SnTi4N2Se in P-6m2 by r2SCAN (remark: metallic, and in good metals electrons carry most of the heat) => ratio of bulk to shear moduli (K/G) 1.64, speed of sound (longitudinal) 6.78 km s⁻¹, transverse sound velocity 3.93 km s⁻¹, average sound velocity 4.36 km s⁻¹, Debye temperature θ_D 541 K, κ_L,min 1.4 W/m-K
WPO5 in P2_12_12_1 by r2SCAN+U => E above hull 18 meV per atom, crystal density 4.61 g/cm^3
Rh4GeSb3 in Pm by r2SCAN => Drude plasma energy ħΩ_p 3.19 eV, RMS Fermi velocity 4.27 ×10⁵ m/s, electrical resistivity times electron MFP 23.7 ×10⁻¹⁶ Ω m², minimum unscreened plasma frequency 2.65 eV, maximum Drude plasma frequency 3.86 eV, resistivity–mean free path product along the best axis 18.2 ×10⁻¹⁶ Ω m²
Ga5PtU in P4/mmm by r2SCAN => average Bader charge of U 1.24 e, average Bader charge of Pt -1.43 e, average Bader charge of Ga 0.04 e
Ca2Au4Zn3 in Cmce by r2SCAN => absorptive part of the interband relative permittivity at 0.5 eV 152, absorptive part of the interband relative permittivity at 0.75 eV 76, absorptive part of the interband relative permittivity at 1 eV 44, absorptive part of the interband relative permittivity at 1.25 eV 30, absorptive part of the interband relative permittivity at 1.5 eV 23, absorptive part of the interband relative permittivity at 2 eV 13
NaRu2P2 in I4/mmm by r2SCAN => mean atomic volume 15.5 Å³/atom
Ac2TlK3O6 in C2/m by r2SCAN shifted to the HSE06 gap => refractive index along c* at a wavelength of 589 nm 1.92, refractive index at 589 nm for light polarized along a 2.04, refractive index at 589 nm for light polarized along b 2.05
Rb3Ta3O6(BO3)2 in P-62m by r2SCAN => average Bader charge of Rb 0.86 e, average Bader charge of Ta 3.08 e, average Bader charge of B 2.41 e, average Bader charge of O -1.39 e